Relaxed structures from a DFT study of a W vacancy near the interface of amorphous HfO2 on monolayer WSe2

They can include metastable forms and reference structures, such as a clean host or a free molecule. Learned potentials proposed many of the starting structures, and made any amorphous part.

A periodic cell (H16Hf100O208Se64W31, charge -2), relaxed in HSE06+D3(BJ):
419
Lattice="13.1978 11.4296 0 -13.1978 11.4296 0 0 0 20.1295" pbc="T T T"
Se -2.733 3.62 1.525
Se -4.497 6.427 1.544
Se 10.358 9.312 1.529
Se 7.041 9.355 1.54
Se 8.902 12.239 1.451
Se -6.168 14.963 1.532
Se -2.827 14.966 1.54
Se -4.509 17.846 1.492
Se -1.195 17.85 1.543
Se 3.73 3.526 1.61
Se 0.5 3.589 1.584
Se 5.334 6.402 1.552
Se -1.15 6.451 1.587
Se 2.093 6.453 1.618
Se -9.486 9.313 1.623
Se -6.135 9.291 1.577
Se -2.826 9.286 1.585
Se 0.462 9.3 1.624
Se -11.083 12.129 1.625
Se -7.817 12.143 1.61
Se -4.484 12.12 1.552
Se -1.193 12.133 1.602
Se 12.112 12.186 1.558
Se 7.027 14.897 1.614
Se 0.426 14.99 1.594
Se 3.66 14.988 1.63
Se 5.35 17.827 1.581
Se 2.066 17.871 1.608
Se 0.454 20.727 1.583
Se 3.704 9.361 1.663
Se 2.064 12.143 1.672
Se 5.386 12.157 1.758
W 8.676 8.317 3.137
W 10.432 11.235 3.143
W -1.149 2.652 3.226
W 3.724 5.442 3.232
W -6.145 5.453 3.187
W -2.815 5.502 3.199
W -7.813 8.337 3.207
W -4.49 8.327 3.212
W 5.388 8.325 3.183
W -6.131 11.196 3.223
W -2.856 11.188 3.239
W -4.495 14.037 3.183
W -1.227 14.042 3.244
W 8.87 14.05 3.178
W -7.794 14.052 3.241
W -6.154 16.887 3.15
W -2.856 16.89 3.165
W 0.402 16.906 3.234
W 3.695 16.904 3.248
W -1.218 19.757 3.197
W 2.103 2.6 3.271
W 0.457 5.479 3.254
W -1.191 8.337 3.253
W 2.098 8.344 3.291
W -12.723 11.19 3.265
W -9.445 11.188 3.287
W 0.415 11.191 3.301
W 2.035 14.061 3.301
W 5.265 14.061 3.295
W 2.079 19.775 3.258
W 3.679 11.214 3.36
Se 7.044 9.35 4.707
Se 8.725 12.197 4.727
Se -4.502 6.403 4.836
Se 5.41 6.417 4.802
Se 10.299 9.323 4.799
Se 7.109 14.939 4.797
Se -6.11 15.02 4.829
Se 5.405 17.847 4.823
Se -4.512 17.855 4.792
Se -2.789 3.625 4.87
Se 0.462 3.583 4.913
Se 3.745 3.558 4.899
Se -1.202 6.433 4.901
Se 2.095 6.414 4.898
Se -9.44 9.262 4.91
Se -6.148 9.276 4.858
Se -2.863 9.278 4.893
Se 0.435 9.275 4.941
Se 3.79 9.264 4.932
Se -11.094 12.131 4.94
Se -7.755 12.161 4.911
Se -4.498 12.16 4.875
Se -1.247 12.154 4.921
Se 12.005 12.164 4.877
Se -2.888 15.021 4.854
Se 0.374 15.031 4.919
Se 3.657 15.048 4.942
Se -1.26 17.866 4.862
Se 2.037 17.866 4.884
Se 0.406 20.699 4.896
Se 2.025 12.163 4.982
Se 5.354 12.246 5.022
H 2.929 5.826 7.041
H -7.312 6.564 7.035
H 5.884 6.67 7.04
H 2.882 17.187 7.084
H -4.735 7.03 7.309
O -7.725 14.888 7.264
O 5.423 14.889 7.257
H -4.727 18.56 7.294
H 0.378 0.345 7.524
H 0.36 11.779 7.548
O 3.555 6.119 7.711
O 0.113 10.862 7.734
O 3.541 17.514 7.703
O 0.152 22.278 7.697
O 0.94 2.07 7.771
O -2.26 2.559 7.785
O 0.954 13.537 7.778
O -2.214 13.921 7.835
O -7.031 6.255 7.906
O 6.16 6.329 7.9
O -4.822 7.71 7.987
O 8.399 7.767 8.013
Hf 5.927 13.124 7.963
Hf -7.228 13.176 8.084
O -10.392 9.411 8.197
O 2.802 9.379 8.21
O -9.168 12.415 8.275
O 4.002 12.391 8.3
O 7.936 12.769 8.409
O -0.131 5.012 8.518
O -5.225 12.786 8.454
O -0.108 16.478 8.498
Hf -0.534 3.125 8.608
O 1.028 7.663 8.557
Hf -0.509 14.608 8.614
O 1.053 19.092 8.563
Hf 5.004 4.728 8.718
Hf 4.998 16.107 8.752
O -1.281 8.616 8.906
O 6.005 11.132 8.918
O -7.167 11.176 8.93
O -1.26 20.064 8.92
O -2.54 6.372 9.021
O -2.525 17.829 9.036
O 3.182 3.801 9.125
Hf 2.977 7.519 9.122
Hf 0.629 9.637 9.118
Hf -10.804 13.332 9.083
Hf 2.394 13.326 9.094
Hf 3.026 18.968 9.085
Hf 0.677 21.074 9.093
O 3.16 15.251 9.206
Hf -3.211 8.231 9.298
O -8.159 8.595 9.258
Hf -9.113 10.504 9.276
Hf 4.061 10.479 9.289
Hf -3.287 13.444 9.349
Hf 9.871 13.454 9.281
Hf -3.195 19.694 9.331
O 4.989 8.52 9.356
Hf -6.404 7.466 9.47
Hf 6.827 7.505 9.495
Hf -0.481 6.672 9.556
O -4.434 15.168 9.618
O 8.748 15.164 9.589
Hf -0.469 18.132 9.556
O -3.348 11.201 9.719
O 9.835 11.233 9.668
O 5.808 14.283 9.655
O -7.369 14.358 9.694
O -5.108 9.181 9.833
O -11.084 11.41 9.831
O 2.087 11.406 9.816
O 8.111 9.211 9.892
Hf -5.397 11.215 9.871
Hf 7.765 11.244 9.869
O -1.402 1.342 10.116
O 4.246 17.657 10.147
O 0.855 2.934 10.219
O 4.056 6.028 10.225
O 0.801 14.31 10.241
O 6.518 16.825 10.224
O -6.723 16.946 10.195
O -1.923 3.625 10.335
O -1.503 12.75 10.315
O -1.909 15.065 10.318
Hf -3.303 5.161 10.583
O 1.632 6.243 10.613
O 2.231 9.044 10.632
Hf -3.281 16.617 10.595
O 1.731 17.633 10.616
O 2.263 20.459 10.628
O -4.418 7.019 10.709
O -4.39 18.477 10.738
O -0.175 10.568 10.924
O -0.158 21.991 10.902
Hf 2.38 4.362 10.993
O 8.337 12.878 11.05
Hf -5.901 14.743 11.036
Hf 7.248 14.747 10.999
O -4.832 12.869 11.091
O 3.155 13.542 11.143
O -10.001 13.584 11.113
Hf 2.297 15.719 11.055
O -0.094 8.009 11.193
O -2.728 8.969 11.207
Hf 11.16 11.158 11.231
O -0.054 19.414 11.193
O -2.7 20.44 11.234
O -8.874 10.761 11.338
O -1.658 6.065 11.381
O 4.292 10.758 11.353
Hf -2.073 11.081 11.361
O -1.636 17.495 11.394
O -6.809 7.842 11.558
O 6.38 7.854 11.603
O -6.118 10.488 11.687
O 7.049 10.502 11.71
Hf -0.552 2.657 11.761
Hf -11.541 10.941 11.847
Hf 1.659 10.988 11.833
Hf -0.618 14.028 11.814
Hf 5.221 6.075 11.905
Hf 5.249 17.495 11.898
O -4.387 4.327 12.099
Hf 1.704 7.731 12.128
Hf -4.746 8.728 12.055
Hf 8.45 8.782 12.097
O -4.369 15.795 12.114
Hf 1.754 19.128 12.127
O -6.93 13.32 12.284
O 6.274 13.318 12.318
O 3.749 16.152 12.341
O 0.884 4.215 12.379
O 3.756 4.692 12.398
Hf -8.832 12.702 12.408
Hf 4.375 12.685 12.424
O 0.816 15.598 12.399
O 3.8 7.81 12.485
O -6.878 15.869 12.525
O 3.842 19.239 12.488
Hf -7.903 9.363 12.604
Hf 5.273 9.375 12.634
O 11.202 12.727 12.562
O 6.283 15.831 12.567
O 0.72 1.214 12.651
Hf -1.508 7.627 12.659
O 0.727 12.648 12.657
Hf -1.481 19.072 12.663
O -1.959 12.63 12.783
O 9.339 10.646 12.922
O -3.83 10.65 12.885
Hf -5.574 11.946 13.119
O 1.332 9.485 13.171
Hf 7.617 11.934 13.168
O 1.375 20.863 13.172
O -1.402 3.687 13.323
O -10.275 11.587 13.323
O 2.917 11.59 13.343
O -1.504 15.118 13.309
O -3.46 8.018 13.492
O 0.45 18.397 13.532
O -3.447 19.51 13.547
O 0.435 7.04 13.573
O -7.603 11.286 13.618
O -6.028 8.913 13.685
O 7.138 8.947 13.735
O -1.301 9.492 13.682
O 5.568 11.278 13.656
O 8.592 13.647 13.793
O -4.663 13.689 13.778
O -1.209 20.85 13.77
Hf 7.855 15.618 13.928
Hf -5.358 15.676 13.933
O -9.525 13.889 13.977
O 3.669 13.907 13.962
Hf 0.031 5.016 14.131
O -5.203 6.187 14.113
O -1.758 6.164 14.146
O 5.226 6.307 14.073
Hf -0.061 16.43 14.105
O -5.232 17.669 14.139
O 5.281 17.742 14.061
Hf -2.634 2.361 14.2
O -1.799 17.624 14.152
Hf -2.704 13.812 14.277
Hf 4.277 4.34 14.424
Hf 4.337 15.769 14.395
Hf -11.347 12.944 14.451
Hf 1.854 12.969 14.456
O 2.686 5.572 14.611
O -8.335 8.987 14.629
O 2.779 17.006 14.606
O 4.795 8.992 14.662
O 0.666 3.101 14.844
Hf 10.302 9.943 14.788
Hf -2.971 10.02 14.786
O 0.604 14.501 14.818
O -3.606 4.219 15.141
Hf -6.524 7.531 15.091
Hf 6.605 7.56 15.123
Hf 0.329 9.424 15.061
O -5.514 11.353 15.102
O 10.604 11.966 15.059
O -6.964 15.287 15.07
O 6.269 15.275 15.104
Hf 0.394 20.752 15.149
Hf -3.441 6.465 15.161
O 7.627 11.473 15.171
O -3.614 15.687 15.154
Hf -3.469 17.916 15.204
Hf 3.478 7.278 15.257
O -3.021 12.069 15.322
Hf 3.567 18.708 15.255
O -11.988 11.236 15.439
O 1.214 11.246 15.444
Hf -7.56 10.724 15.564
Hf 5.597 10.748 15.635
O 2.018 8.565 15.772
O 2.231 20.092 15.768
O -3.034 8.336 15.93
O -1.281 10.327 16.014
O -3.008 19.723 16.025
O -1.726 2.597 16.087
O -1.742 14.01 16.122
O -0.091 16.557 16.105
O -0.06 5.166 16.156
O -1.229 21.562 16.199
O -7.951 7.103 16.423
O 5.154 7.082 16.42
O 2.28 2.058 16.463
O 4.219 3.957 16.526
O -5.22 6.843 16.45
O 7.921 6.888 16.471
O 2.249 13.517 16.462
O 4.23 15.383 16.504
O -6.497 9.362 16.606
O -7.118 12.557 16.648
O 0.002 19.244 16.626
O 6.596 9.394 16.708
O -9.165 11.071 16.81
O 6.019 12.563 16.763
Hf 0.212 3.197 16.904
O -0.35 8.015 16.85
O 9.559 10.656 16.92
O 3.973 11.101 16.859
Hf -4.895 12.196 16.937
O -5.075 14.27 16.872
O 8.088 14.272 16.937
Hf 0.203 14.632 16.892
Hf 11.407 11.98 17.025
O -2.989 5.797 17.077
O 2.911 6.584 17.078
Hf 8.198 12.187 17.07
Hf -7.013 14.79 17.06
Hf 6.168 14.828 17.108
O -3.06 17.252 17.137
O 3.016 18.002 17.079
Hf -3.137 3.685 17.248
O -3.587 10.584 17.173
Hf -1.827 11.993 17.161
Hf -3.116 15.159 17.304
Hf -11.26 11.557 17.392
Hf 1.926 11.592 17.414
O 0.065 1.162 17.567
O 0.054 12.615 17.604
Hf 1.636 7.994 17.837
Hf -2.387 8.884 17.793
Hf -0.767 17.613 17.814
Hf 1.755 19.415 17.817
Hf -0.853 6.085 17.908
O 9.943 13.054 17.898
Hf -2.659 20.431 17.899
O -3.251 13.101 18.017
O -6.782 16.547 18.023
Hf 3.195 3.083 18.071
Hf 3.181 14.58 18.065
O -1.303 15.568 18.142
O 6.46 16.572 18.059
O -1.321 4.064 18.161
Hf 4.666 6.441 18.232
Hf 4.771 17.909 18.247
Hf -5.01 6.432 18.337
O 1.361 9.949 18.285
O 1.393 15.232 18.33
Hf -5.12 17.834 18.341
O 1.39 21.35 18.255
O 1.4 3.727 18.364
Hf -8.114 11.916 18.425
O -5.883 11.482 18.546
Hf 5.014 11.971 18.529
O -4.317 8.369 18.606
Hf -6.093 9.432 18.565
O -7.987 13.991 18.646
O 8.752 8.392 18.67
O -1.453 10.521 18.703
O 7.26 11.439 18.66
O 5.17 14.049 18.694
Hf 6.897 9.4 18.772
O 11.478 10.662 18.757
O -10.087 12.535 18.774
O 3.052 12.607 18.796
O -1.817 18.972 18.797
O -4.187 4.57 18.935
O 0.77 6.594 18.876
O -1.96 7.368 18.924
O 6.366 7.435 18.918
O -6.704 7.494 18.922
H -0.508 10.402 18.897
O -4.256 15.988 18.944
O 0.817 18.048 18.86
O 3.531 8.037 18.962
O 3.657 19.506 18.956
O 3.576 4.931 19.141
O 3.62 16.412 19.139
H -0.833 21.961 19.11
H 2.657 5.233 19.249
H -9.038 8.906 19.17
H 3.991 8.874 19.215
O -7.917 10.083 19.168
O 5.098 10.107 19.221
H 2.712 16.747 19.24
H -4.755 15.41 19.531
H 8.505 15.435 19.528

A periodic cell (H16Hf100O208Se64W31, charge -3, net moment 3 μB), relaxed in HSE06+D3(BJ):
419
Lattice="13.1978 11.4296 0 -13.1978 11.4296 0 0 0 20.1295" pbc="T T T"
Se -2.756 3.606 1.532
Se -4.492 6.435 1.535
Se 5.331 6.378 1.542
Se -4.488 12.115 1.546
Se 8.825 12.217 1.487
Se -6.173 14.952 1.529
Se -2.833 14.962 1.535
Se -4.521 17.833 1.484
Se -1.211 17.858 1.545
Se 3.716 3.517 1.609
Se 0.481 3.585 1.588
Se -1.154 6.443 1.585
Se 2.09 6.452 1.619
Se -9.502 9.314 1.616
Se -6.14 9.292 1.567
Se -2.824 9.286 1.578
Se 0.462 9.296 1.615
Se 10.326 9.329 1.565
Se 7.041 9.364 1.574
Se -11.101 12.128 1.624
Se -7.827 12.138 1.602
Se -1.197 12.131 1.596
Se 2.043 12.149 1.634
Se 12.076 12.18 1.564
Se 7.027 14.949 1.562
Se 0.418 14.994 1.583
Se 3.661 14.98 1.605
Se 5.332 17.838 1.564
Se 2.051 17.871 1.598
Se 0.434 20.728 1.581
Se 3.722 9.36 1.671
Se 5.375 12.15 1.66
W -1.166 2.64 3.231
W 3.721 5.434 3.229
W -6.155 5.469 3.166
W -2.818 5.496 3.196
W -7.823 8.341 3.195
W -4.493 8.333 3.203
W -1.192 8.334 3.248
W 5.397 8.275 3.186
W 8.669 8.271 3.152
W -6.139 11.193 3.215
W -2.859 11.185 3.232
W 10.403 11.271 3.184
W -7.803 14.042 3.236
W -4.499 14.027 3.178
W -1.229 14.041 3.235
W 5.312 14.097 3.247
W 8.795 14.078 3.156
W -6.162 16.873 3.152
W -2.871 16.882 3.163
W 0.393 16.906 3.226
W 3.683 16.9 3.229
W -1.228 19.762 3.203
W 2.087 2.597 3.27
W 0.451 5.478 3.255
W 2.095 8.349 3.284
W -12.738 11.189 3.265
W -9.457 11.187 3.281
W 0.418 11.19 3.288
W 3.675 11.274 3.313
W 2.032 14.051 3.277
W 2.065 19.774 3.252
Se -4.509 6.41 4.823
Se 5.403 6.39 4.813
Se -6.156 9.273 4.848
Se 7.034 9.262 4.774
Se 10.279 9.32 4.806
Se 8.716 12.179 4.771
Se -6.116 15.003 4.824
Se -2.889 15.011 4.848
Se 7.096 14.98 4.791
Se -4.521 17.827 4.808
Se 5.39 17.849 4.806
Se 3.734 3.549 4.894
Se -2.83 3.604 4.858
Se 0.446 3.583 4.913
Se -1.21 6.429 4.898
Se 2.095 6.421 4.893
Se -9.45 9.259 4.901
Se -2.864 9.277 4.886
Se 0.438 9.277 4.933
Se 3.807 9.297 4.891
Se -11.105 12.127 4.936
Se -7.763 12.154 4.906
Se -4.503 12.153 4.868
Se -1.244 12.152 4.91
Se 5.434 12.208 4.926
Se 12.005 12.168 4.893
Se 0.379 15.027 4.905
Se 3.677 15.026 4.908
Se -1.27 17.863 4.858
Se 2.033 17.858 4.874
Se 0.398 20.698 4.896
Se 2.034 12.169 4.967
H 2.967 5.866 6.998
H -7.302 6.546 7.023
H 5.911 6.668 7.042
H 2.923 17.216 7.03
H -4.743 7.042 7.294
O -7.732 14.891 7.268
O 5.422 14.879 7.254
H -4.743 18.602 7.28
H 0.376 0.344 7.521
H 0.361 11.775 7.538
O 3.555 6.12 7.72
O 0.111 10.863 7.739
O 3.543 17.512 7.704
O 0.151 22.279 7.707
O 0.941 2.07 7.776
O -2.259 2.564 7.788
O 0.956 13.535 7.779
O -2.217 13.92 7.838
O -7.025 6.245 7.9
O 6.168 6.327 7.909
Hf 5.931 13.11 7.941
O -4.826 7.711 7.984
O 8.393 7.782 8.023
Hf -7.23 13.177 8.08
O -10.396 9.408 8.2
O 2.798 9.378 8.218
O -9.169 12.415 8.279
O 4.004 12.385 8.291
O 7.937 12.762 8.412
O -0.131 5.012 8.527
O -5.227 12.786 8.455
O -0.113 16.474 8.509
Hf -0.535 3.125 8.608
O 1.025 7.662 8.561
Hf -0.509 14.601 8.614
O 1.049 19.089 8.565
Hf 5.002 4.73 8.721
Hf 5.002 16.097 8.746
O -1.284 8.615 8.908
O 6.004 11.131 8.925
O -7.169 11.177 8.931
O -1.263 20.065 8.924
O -2.542 6.369 9.022
O -2.53 17.834 9.039
O 3.182 3.801 9.134
Hf 2.974 7.517 9.123
Hf 0.629 9.637 9.119
Hf -10.804 13.332 9.086
Hf 2.4 13.323 9.09
Hf 3.025 18.962 9.079
Hf 0.677 21.072 9.095
O 3.164 15.247 9.209
Hf -3.215 8.227 9.295
O -8.158 8.597 9.252
Hf -9.115 10.503 9.276
Hf 4.062 10.477 9.293
Hf 9.866 13.448 9.272
Hf -3.199 19.7 9.335
O 4.988 8.521 9.36
Hf -3.29 13.445 9.352
Hf -6.41 7.462 9.464
Hf 6.825 7.507 9.501
Hf -0.484 6.672 9.56
O 5.815 14.272 9.646
O -4.438 15.169 9.623
O 8.748 15.159 9.588
Hf -0.476 18.133 9.554
O -3.351 11.204 9.72
O 9.831 11.227 9.669
O -7.367 14.358 9.694
O -5.111 9.18 9.831
O -11.084 11.41 9.834
O 2.09 11.406 9.819
O 8.106 9.213 9.91
Hf -5.401 11.215 9.871
Hf 7.76 11.246 9.879
O -1.404 1.339 10.112
O 4.26 17.663 10.138
O 0.854 2.932 10.222
O 4.056 6.035 10.229
O 0.801 14.304 10.241
O 6.521 16.816 10.223
O -6.725 16.946 10.206
O -1.922 3.624 10.339
O -1.501 12.748 10.311
O -1.916 15.062 10.321
Hf -3.305 5.156 10.583
O 1.63 6.243 10.619
O 2.228 9.044 10.639
Hf -3.286 16.618 10.595
O 1.742 17.631 10.616
O 2.262 20.459 10.629
O -4.42 7.016 10.706
O -4.393 18.478 10.742
O -0.177 10.567 10.924
O -0.159 21.989 10.904
Hf 2.377 4.362 10.997
Hf -5.906 14.745 11.04
Hf 7.244 14.74 10.996
O -4.836 12.87 11.092
O 8.336 12.878 11.052
O 3.158 13.539 11.143
O -10.002 13.583 11.118
Hf 2.296 15.713 11.054
O -0.097 8.007 11.197
O -2.732 8.969 11.205
Hf 11.161 11.159 11.228
O -0.053 19.409 11.191
O -2.701 20.443 11.24
O -8.875 10.759 11.339
O -1.662 6.065 11.382
O 4.294 10.755 11.36
Hf -2.075 11.08 11.358
O -1.639 17.494 11.393
O -6.809 7.84 11.556
O 6.375 7.856 11.613
O -6.12 10.487 11.687
O 7.042 10.503 11.725
Hf -0.556 2.656 11.76
Hf -11.542 10.938 11.849
Hf 1.657 10.986 11.834
Hf -0.619 14.026 11.812
Hf 5.218 6.079 11.913
Hf 5.251 17.491 11.895
O -4.39 4.324 12.099
Hf 1.702 7.731 12.132
Hf -4.748 8.725 12.051
Hf 8.446 8.781 12.107
O -4.376 15.803 12.117
Hf 1.756 19.125 12.126
O -6.934 13.32 12.284
O 6.273 13.312 12.322
O 3.749 16.151 12.336
O 0.88 4.213 12.381
O 3.752 4.696 12.402
Hf -8.835 12.7 12.41
Hf 4.373 12.679 12.428
O 0.814 15.595 12.396
O 3.795 7.813 12.501
O -6.886 15.867 12.534
O 3.844 19.237 12.487
Hf -7.902 9.361 12.605
O 11.198 12.725 12.559
O 6.28 15.826 12.565
O 0.718 1.211 12.651
Hf -1.511 7.626 12.661
Hf 5.272 9.377 12.655
O 0.723 12.645 12.656
Hf -1.48 19.071 12.664
O -1.964 12.631 12.777
O -3.833 10.65 12.884
O 9.329 10.642 12.939
Hf -5.576 11.947 13.119
O 1.325 9.484 13.174
Hf 7.609 11.929 13.187
O 1.374 20.859 13.172
O -1.407 3.684 13.322
O -10.277 11.586 13.326
O 2.912 11.587 13.344
O -1.506 15.118 13.307
O -3.465 8.013 13.488
O 0.451 18.39 13.525
O -3.443 19.507 13.549
O 0.432 7.035 13.573
O -7.605 11.285 13.619
O -6.028 8.91 13.683
O 7.138 8.943 13.748
O -1.306 9.49 13.683
O 5.56 11.275 13.679
O 8.591 13.642 13.794
O -4.67 13.693 13.775
O -1.208 20.844 13.776
Hf 7.852 15.614 13.927
Hf -5.362 15.683 13.939
O -9.526 13.889 13.979
O 3.664 13.905 13.961
Hf 0.025 5.014 14.131
O -5.208 6.182 14.114
O -1.763 6.161 14.146
O 5.228 6.312 14.081
Hf -0.061 16.427 14.103
O 5.282 17.739 14.06
Hf -2.636 2.357 14.201
O -1.797 17.623 14.153
O -5.234 17.675 14.152
Hf -2.709 13.813 14.273
Hf 4.279 4.34 14.428
Hf 4.337 15.766 14.393
Hf -11.35 12.944 14.452
Hf 1.85 12.966 14.458
O 2.689 5.57 14.616
O -8.334 8.987 14.628
O 2.778 17.004 14.599
O 4.796 8.991 14.682
O 0.659 3.098 14.843
Hf 10.304 9.94 14.793
Hf -2.977 10.022 14.787
O 0.601 14.496 14.813
O -3.611 4.216 15.141
Hf -6.525 7.531 15.093
Hf 0.326 9.424 15.064
O -5.516 11.355 15.101
O 10.618 11.961 15.054
O -6.964 15.292 15.08
O 6.267 15.266 15.103
Hf -3.445 6.463 15.161
Hf 6.608 7.566 15.151
O 7.612 11.488 15.192
O -3.618 15.685 15.152
Hf -3.464 17.917 15.209
Hf 0.393 20.75 15.154
Hf 3.48 7.276 15.262
O -3.022 12.071 15.315
Hf 3.567 18.706 15.252
O -11.992 11.237 15.438
O 1.212 11.245 15.446
Hf -7.562 10.725 15.567
Hf 5.589 10.749 15.67
O 2.015 8.563 15.771
O 2.234 20.093 15.761
O -3.038 8.335 15.926
O -1.286 10.327 16.012
O -3.03 19.728 16.034
O -1.732 2.596 16.087
O -1.745 14.012 16.115
O -0.088 16.551 16.101
O -0.063 5.164 16.156
O -1.23 21.555 16.207
O -7.952 7.105 16.422
O 5.151 7.07 16.431
O 2.274 2.058 16.463
O 4.215 3.951 16.528
O -5.22 6.844 16.452
O 7.922 6.859 16.493
O 2.245 13.518 16.461
O 4.227 15.383 16.499
O -6.498 9.365 16.607
O 0.007 19.234 16.61
O 6.597 9.388 16.726
O -7.121 12.558 16.65
O -0.356 8.016 16.846
O -9.169 11.074 16.808
O 6.013 12.561 16.806
Hf 0.205 3.194 16.904
O 9.554 10.662 16.913
O 3.964 11.1 16.88
Hf -4.899 12.199 16.939
O -5.079 14.274 16.877
O 8.083 14.27 16.941
Hf 0.203 14.627 16.892
Hf 11.402 11.977 17.026
O -2.989 5.794 17.071
O 2.904 6.584 17.081
Hf 8.19 12.186 17.096
Hf -7.016 14.793 17.07
Hf 6.163 14.827 17.112
O -3.01 17.247 17.117
O 3.016 17.999 17.072
Hf -3.144 3.683 17.25
O -3.591 10.585 17.163
Hf -1.828 11.995 17.157
Hf -3.112 15.164 17.298
Hf -11.266 11.555 17.392
Hf 1.936 11.59 17.416
O 0.059 1.159 17.568
O 0.05 12.615 17.599
Hf 1.627 7.995 17.837
Hf -2.391 8.885 17.79
Hf -0.774 17.608 17.804
Hf 1.751 19.408 17.812
Hf -0.861 6.082 17.907
O 9.94 13.055 17.9
Hf -2.682 20.433 17.914
O -3.253 13.101 18.012
O -6.803 16.544 18.046
Hf 3.188 3.08 18.073
Hf 3.178 14.587 18.068
O -1.3 15.557 18.142
O 6.458 16.577 18.054
O -1.325 4.061 18.159
Hf 4.648 6.441 18.246
Hf 4.769 17.912 18.248
O 1.389 21.344 18.242
Hf -5.014 6.435 18.342
O 1.351 9.95 18.28
O 1.388 15.238 18.326
O 1.393 3.724 18.363
Hf -8.119 11.916 18.427
Hf -5.152 17.837 18.372
O -5.885 11.484 18.547
O -4.32 8.373 18.601
Hf -6.096 9.435 18.57
Hf 5.009 11.988 18.595
O -7.994 13.989 18.65
O 8.737 8.387 18.683
O -1.461 10.523 18.699
O 7.261 11.433 18.689
O 5.16 14.074 18.701
Hf 6.885 9.407 18.819
O 11.446 10.67 18.762
O -10.093 12.533 18.773
O 3.043 12.62 18.8
O -1.81 18.982 18.786
O -4.188 4.574 18.931
O 0.762 6.592 18.872
O -1.967 7.368 18.918
O 6.348 7.437 18.931
O -6.705 7.498 18.919
H -0.518 10.407 18.901
O -4.255 15.999 18.931
O 0.813 18.046 18.852
O 3.652 19.51 18.945
O 3.513 8.036 18.967
O 3.561 4.926 19.142
O 3.612 16.423 19.131
H -9.045 8.909 19.166
H 3.97 8.871 19.23
O -7.922 10.082 19.162
O 5.08 10.098 19.218
H 2.704 16.757 19.239
H -0.888 21.982 19.169
H 2.642 5.226 19.26
H -4.729 15.419 19.537
H 8.522 15.446 19.546
